Compound, Space group, Method, B_0 [GPa]
HfSiO4, F-43m, PBE, 107